Simulation summary

When LiMgPt4 [P-6] is calculated with DFT (PBE), the formation energy is -0.53 eV/atom.
We ran revPBE on In2Cu3Ni3 [#166] (remark: doubtful: it includes the strain energy of another functional's geometry) and found that its formation energy is 0.01 eV/atom.